| compound | symmetry | functional | result |
|---|---|---|---|
| BiSb3S4F4 | Pm | r2SCAN+D3(BJ) | average distance between Bi and its 6 nearest neighbours 2.598 Å; average distance between Sb and its 6 nearest neighbours 2.575 Å |
| La6As2SbBi2P | C2/m | r2SCAN | average distance between Bi and its 6 nearest neighbours 3.276 Å; average distance between P and its 6 nearest neighbours 3.114 Å |